1. SiO2 (amorphous, surface OH: 4.1 nm⁻²), band of the bend of OH bonded to Si (the higher in wavenumber of 2 such; one mode per cell) at the reacting site after the step O-H* + O-Hf(OH)3* → (O)2Hf(OH)2* + H2O (earlier: HfCl4 binds at O-H and loses Cl as HCl, then H2O replaces the grafted group's Cl with OH, releasing HCl (three times)), 1.5 nm² cell: DFT-PBEsol (remark: such values missed their lab check in r2SCAN+rVV10; one small patch, and a learned potential made the glass; the product may have lower forms) harm. freq. 1154 cm-1
2. hydroxylated monoclinic HfO2 (-111) with terminal and bridging OH densities of 2.3 and 2.3 nm⁻² respectively, reaction OH* + N2H4 → NHNH2* + H2O (surface group's replacement), 1.31 nm² cell: r2SCAN+rVV10 length of the newly formed Hf–N bond in the product 2.18 Å